{"compound": "Cd4HgSSe4", "space_group": "R3m", "system": "+1.6% biaxial strain in the (0001) plane, other dimensions held", "method": "Stillinger-Weber (force field)", "strain-induced change in total energy [meV/atom]": 5.594, "mean in-plane stress σ_∥ (positive = tensile) [GPa]": 2.003}
{"compound": "FrCsAt2", "space_group": "P4/mmm", "system": "+1.6% biaxial strain in the (001) plane", "method": "r²SCAN+rVV10+SOC", "strain-induced change in total energy [meV/atom]": 2.058, "mean in-plane stress σ_∥ (positive = tensile) [GPa]": 0.395}
{"compound": "AcScTeO6", "space_group": "P312", "system": "-1% uniaxial strain along [0001]", "method": "PBEsol+D3(BJ)", "strain-induced change in total energy [meV/atom]": 0.472, "σ (uniaxial, tension positive) [GPa]": -1.053}
{"compound": "Al5BN6", "space_group": "P31m", "system": "+2% uniaxial strain along [0001]", "method": "PET-OMat-S+D3(BJ) (machine-learned potential)", "strain-induced change in total energy [meV/atom]": 4.425, "σ (uniaxial, tension positive) [GPa]": 7.518}